compound; space group; system; functional; remark; result
Mo(110) with 0.9×10¹⁴ O/cm² on its terrace; -; etch step *MoO + *O → MoO2(g) (the Mo is an adatom, and takes O from the terrace), A = 1.12 nm² per surface cell; r2SCAN+rVV10; other bonds change too; Bader charge of the reacting O atom at the transition state -1.16 e
gaseous BMe(NCO); -; name: (isocyanato)(methyl)boron; ωB97M-V//ωB97X-D3(BJ); not checked against measurements; adiabatic ionization energy 6.08 eV
c-elemental silicon; -; aluminum-vacancy complex, charge 0, spin 1/2, about C2h symmetry, nucleus: Si with 3 Si at 2.35 to 2.40 Å and 1 Al at 2.78 Å, 3.69 Å from the atom with the most spin, mean of 4 alike; DD-PBE0 on HSE06 geometries; sensitive to the k-mesh; net spin on the atom (in its Voronoi cell) 0.049 electrons
the aqueous cleavage of the Ge-O bond of Ge(OH)2F-OGe(OH)3 (a cluster model of GeO2) by HF; -; 3 further explicit waters, etchant at 1 mol/L, associative path; r2SCAN-D4/SMD//B3LYP-D4; this method missed its lab check; "Gibbs energy barrier at 25 °C (largest rise from the reactants or any minimum reached first) 22.1 kJ/mol; log10 of the Eyring rate per bond in s⁻¹ (25 °C, 1 mol/L of etchant) 8.9"
pristine W(110); -; "reaction HfCl4 → HfCl3* + Cl* at a full inhibitor layer of p-toluidine (bound by toluidine → C7H8N* + ½ H2; 2.0 per nm²), slab cell with a surface area of 1.48 nm²"; rev-vdW-DF2//r2SCAN+rVV10; "not checked against measurements; an unconfirmed saddle"; "transition-state energy (relative to the separated reactants) -0.09 eV; activation barrier (from the adsorbed state) 1.07 eV; shift of the transition-state energy by the inhibitor (inhibited less uninhibited surface, each at its best site) 2.53 eV"
gas-phase reaction MoOF4 → MoOF3 + F; -; -; ωB97M(2)//PBE0-D3(BJ); -; bond dissociation enthalpy at 298 K 431.3 kJ/mol
the gas-phase oxidative addition Rh(acac)(CO) + H2O → RhH(acac)(OH)(CO); -; acac: acetylacetonate; PW6B95-D3(BJ)//ωB97X-D3(BJ); the same calculation in ωB97M-V missed its lab check on activation energies; activation enthalpy at 298 K (from separated reactants, singlet path) 17.7 kJ/mol
monoclinic hafnium(IV) oxide; No. 14; nitrogen interstitial, total magnetic moment 1 μB for q = +2 and 0 μB for q = +1; r2SCAN + one-dimensional multiphonon theory with HSE06 coupling; "the host also self-traps holes; from an extrapolated curve; such values missed their lab check badly, and real capture can be far faster"; direct multiphonon capture cross-section at 300 K (hole capture at charge +1) 1.8e-17 cm²
bare (0001) β-Si3N4; -; "surface N atom (bonded to H and 2 Si; 0.3 Å below the adsorbate-free surface's top heavy atom) beside reacted SiMe3Cl (split into C3H8Si (on N and Si), H (on N) and Cl (on Si)), surface coverage 0.67 nm⁻²"; HSE06 ΔSCF on r2SCAN+rVV10 geometries; "its lab check passed, but had no case like this; the surface is metastable, as it has a lower form; other products may be lower"; "core-level N 1s binding energy (from the vacuum level of the adsorbate-free surface, calibrated to one measured line) 404.27 eV; core-level N 1s binding-energy shift (relative to the substrate's own line) 1.61 eV"
NiSi2; Fm-3m; Au on Ni's site; r2SCAN; not checked against measurements; "relaxation volume 15.5 Å³; slope of the formation energy with tensile biaxial strain in the (001) plane -96 meV/%; slope of the formation energy with tensile strain under uniaxial stress along [100] -28 meV/%"
loss of one H atom from adsorbed CH3CO to the Ir(211) surface, leaving CH2CO* and H*; -; -; rev-vdW-DF2; this method missed its lab check; activation barrier from the adsorbed reactant 1.00 eV
reaction Ru(dmpd)2* → Ru(dmpd)* + dmpd* on Ru(10-15); -; dmpd: 2,4-dimethylpentadienyl; harmonic transition-state theory on RPBE//rev-vdW-DF2; DFT didn't follow the whole path; "log10 of the forward rate constant in s⁻¹ (200 °C) 11.2; log10 of the forward rate constant in s⁻¹ (300 °C) 11.4; log10 of the forward rate constant in s⁻¹ (400 °C) 11.5; log10 of the backward rate constant in s⁻¹ (300 °C, per site at unit coverages) -12.7; log10 of the reaction probability per collision from the gas (300 °C) 0.0"
reaction CH3C* → CH3* + C* on Si-terminated TiSi(210) (axes b < c < a); -; -; RPBE//rev-vdW-DF2; -; activation barrier from the adsorbed reactant 2.08 eV
amorphous SiO2 with 4.1 OH per nm²; -; "etch step (*O)2SiCl2 + HCl(g) + H2O(g) → (*O)SiCl3 + *OH + H2O(g) (HCl breaking the Si-O back bond, with H2O as the proton's relay; once the site has reacted with 1 HCl), at the Si that starts bonded to O at 1.60, O at 1.61, Cl at 2.02 and Cl at 2.04 Å, whose 1.61 Å bond breaks, 1.45 nm² cell"; HSE06-D3(BJ)//r2SCAN+rVV10; "not checked against measurements; one patch of a glass that a learned potential made; one site of one small amorphous model; the surface is metastable, as it has a lower form"; "co-adsorption energy of both molecules before reaction (negative if bound) -1.20 eV; reaction energy (from the separated reactants to the separated products) -0.13 eV; reaction energy (from the separated reactants to the adsorbed products, before desorption) -0.66 eV; desorption energy of the gaseous product 0.53 eV"
CHNH surface species on a RuAl(100) slab with aluminum termination; -; -; RPBE//rev-vdW-DF2; the same calculation in rev-vdW-DF2 missed its lab check; formation energy (against CH4(g), NH3(g) and H2(g)) 1.62 eV
neon–cesium neutral-atom pair in isolation; -; lowest-energy state found, classical scattering from the repulsive branch, as a function of c.m. collision energy; scalar-relativistic ωB97M-V; "not checked against measurements; the basis may hold a barely bound electron too tightly"; momentum-transfer cross section (at 3000 eV) 0.497 Å²
wurtzite AlN doped with 50% Sc on the cation sites, with the dopants aligned in continuous columns along the c axis; -; fully relaxed Al24Sc24N48 supercell, single-domain; r2SCAN+rVV10; -; clamped-ion elastic constant C33 318 GPa
amorphous multicomponent oxide with In, Ga and Zn cations in a mole ratio of 3:2:1; -; "O atom (bonded to 3 In and 1 Zn; 2.36 Å from the defect) at interstitial H (charge -1; as H on metal; nearest metals In at 1.9 Å, In at 1.9 Å, Zn at 2.7 Å, In at 3.2 Å and In at 3.3 Å)"; LAK on r2SCAN geometries; "such values missed their lab check; a learned potential made the glass; usually not the lowest form at this charge"; quadrupole coupling C_Q of ¹⁷O -1.60 MHz
reaction Al(acac)(CH3)* → Al(acac)* + CH3* on Rh(211); -; acac: acetylacetonate; rev-vdW-DF2; this method missed its lab check; activation barrier from the adsorbed reactant 0.09 eV
C2H2* → 2 CH* on Al-terminated Al3Ti(110); -; -; r2SCAN+rVV10//rev-vdW-DF2; the same calculation in rev-vdW-DF2 missed its lab check; "activation barrier from the adsorbed reactant 0.82 eV; energy of the transition state relative to the gas-phase reactant -1.58 eV"
wurtzite beryllium monoxide; -; germanium incorporated on the beryllium sublattice, charge state q = 0; r2SCAN + T-matrix; not checked against measurements; resonant phonon-scattering frequency 2.9 THz
stack of SiO2 on Si0.75Ge0.25(110) strained to Si; -; interface ID: 1; HSE06; "one small model of the interface; this method missed its lab check"; "valence band offset (VBM of Si0.75Ge0.25 less that of amorphous SiO2) 3.81 eV; conduction band offset (CBM of amorphous SiO2 less that of Si0.75Ge0.25) 2.77 eV"
gas-phase ion-pair formation e⁻ + GeMe2Cl → GeMeCl⁺ + CH3⁻ + e⁻; -; -; r2SCAN-D4//ωB97X-D3(BJ); not checked against measurements; thermochemical threshold energy at 0 K 10.46 eV
reactant complex of the gas-phase abstraction Rh(C2H4)2(acac) + CH3 → Rh(CH3C(O)CHC(CH2)O)(C2H4)2 + CH4; -; "doublet; acac: acetylacetonate"; ωB97M-V//ωB97X-D3(BJ); not checked against measurements; enthalpy at 298 K relative to the separated reactants -47.7 kJ/mol
the reaction CHNH2* → CHNH* + H* on Si/Ti-terminated C54-TiSi2(131) (axes a < b < c); -; -; harmonic transition-state theory on RPBE//rev-vdW-DF2; -; "log10 of the forward rate constant in s⁻¹ (200 °C) 3.2; log10 of the forward rate constant in s⁻¹ (300 °C) 4.9; log10 of the forward rate constant in s⁻¹ (400 °C) 6.2; log10 of the backward rate constant in s⁻¹ (300 °C, per site at unit coverages) 4.2"
gaseous RuH2F2⁻; -; doublet, anion of: difluorodihydridoruthenium; PBE0-D3(BJ)//ωB97X-D3(BJ); -; electronic energy of the quartet relative to the doublet 0.24 eV
pristine Cu(111); -; "reaction HfCp(NMe2)3 → C11H22HfN3* + H* (by C-H scission; HfCp(NMe2)3 = (cyclopentadienyl)tris(dimethylamido)hafnium) at a full inhibitor layer of benzenethiol (bound by PhSH → C6H5S* + ½ H2; 5.4 per nm²), less one molecule per cell,, 1.48 nm² supercell, gas pressure 10 Pa"; transition-state theory on rev-vdW-DF2//r2SCAN+rVV10; "not checked against measurements; a higher saddle may lie on the way; a product has no bond to the surface, and might desorb; a surface atom is drawn up, over an unknown barrier; an unconfirmed saddle; with estimated vibrations"; log10 of the reverse rate constant in s⁻¹ (250 °C) -1.0
electron-attachment-induced fragmentation of vapor-phase HfF2Cl into HfFCl⁻ and neutral F; -; -; PBE0-D3(BJ)//ωB97X-D3(BJ); not checked against measurements; thermochemical threshold energy at 0 K 5.64 eV
H2O on Si-terminated tetragonal MoSi2(112) with 12.1 preadsorbed O atoms per nm²; -; lateral cell area: 1.24 nm²; rev-vdW-DF2; "the surface itself rearranges; the layer has a lower arrangement that the search missed; may include a further rebuilding of the surface"; "shortest bond from adsorbate O to surface Si 1.87 Å; longest O-H bond length within the adsorbate 1.02 Å"
amorphous multicomponent oxide with In, Ga and Zn cations in a mole ratio of 1:2:1; -; "In atom (bonded to 6 O; 2.58 Å from the defect) at interstitial H (charge -1; as a hydroxyl; nearest metals In at 2.5 Å, In at 2.6 Å, In at 2.6 Å, Ga at 2.9 Å and In at 3.0 Å)"; r2SCAN; "such values missed their lab check, which had only other elements; a learned potential made the glass; it may ionize in a larger cell; metals trap two of the electrons, and in HSE06 such forms are almost never as stable as charge +1; includes a lasting rearrangement of the glass"; "quadrupole coupling C_Q of ¹¹⁵In 122 MHz; field-gradient asymmetry η 0.64"
amorphous InGaZnO4 with a low mass density of 5.24 g cm⁻³; -; O atom (bonded to 4 In at 2.06 to 2.64 Å), quenched, defect-free, sample ID 3; r2SCAN; "such values missed their lab check; a learned potential made the glass"; "quadrupole coupling C_Q of ¹⁷O 2.58 MHz; field-gradient asymmetry η 0.84"
decomposition Ti(C2H5)(CH3)Cl2* → Ti(C2H4)(CH3)Cl2* + H* over Al-terminated γ-TiAl(110); -; -; harmonic transition-state theory on optB88-vdW//rev-vdW-DF2; "the same calculation in rev-vdW-DF2 missed its lab check on barriers; further bonds break past the saddle"; "log10 of the forward rate constant in s⁻¹ (200 °C) 3.3; log10 of the forward rate constant in s⁻¹ (300 °C) 4.9; log10 of the forward rate constant in s⁻¹ (400 °C) 6.1; log10 of the backward rate constant in s⁻¹ (300 °C, per site at unit coverages) 4.9"